double perovskite Ba2ScNbO6 [Fm-3m] was studied in r2SCAN+rVV10 (on a learned potential's structures, which DFT didn't relax again where its forces were small, with any size correction from that potential's own relaxations), where its migration barrier for O by vacancies in all three directions equals 1.20 eV.